crystal	symmetry	case	functional	remark	result
(100) AuCu surface	I41/amd	11.3 Å thick film	DFT-HSE06	doubtful: it includes the strain energy of another functional's geometry	surface energy 1.15 J/m^2
NbVMn2	-	slab cut parallel to the (110) plane, around 10 angstroms thick, outermost manganese swapped out for cobalt	DFT-PBEsol	-	⟨d_NN⟩ 2.459 Å; thickness between the outermost atoms 8.543 Å; nearest-neighbor distance between a substituted site and the rest of the film 2.385 Å
Cs2US4	I4/mmm	vanadium on the U site, 1 of 5 replaced	DFT-r2SCAN	-	net magnetic moment of the simulation cell (spin only) 1 μ_B; largest local spin magnetic moment μ_spin 0.221 μ_B
Sr2CaIn2As4	P-1	neutral interstitial O atom (O(i)), 36 atoms per supercell	DFT-r2SCAN	-	maximum host-atom displacement 0.363 Å
(11-20) RuRh3Co2 surface	P3m1	6.6 Å thick film	MACE-MPA-0 (machine-learned potential)	-	surface energy 2.45 J/m^2
Ba3Ag2	R-3	Ca on the Ba site (CaBa) (14-fold site), 1 of 18 replaced	DFT-HSE06	-	DOS within ~0.4 eV of E_F 0.801 states/eV per atom
Ca3SiN3	R-3	-	DFT-HSE06	-	calculated E_gap 1.11 eV
Ti2TaNbAl10Hg2	P4mm	middle dopant pair	optB88-vdW	doubtful: it includes the strain energy of another functional's geometry	binding energy E_b of the defect pair (negative for attraction) -0.630 eV
CaCu11Si	P-1	neutral Cu vacancy (next to 8 Cu and 2 Si), 26-atom cell, from the pure elements	DFT-PBEsol	-	ΔE_f 1.07 eV
BaPd6Si4	P-6m2	neutral Si on the Pd site (SiPd) (11-fold site), 33 atoms per supercell	MS1	-	DOS within ~0.4 eV of E_F 0.403 states/eV per atom
HfNbCoSi2	C2/m	-	DFT-HSE06	-	DOS within ~0.4 eV of E_F 0.371 states/eV per atom
La2Si2O7	P43212	-	DD-RSH-CAM	-	calculated E_gap 8.08 eV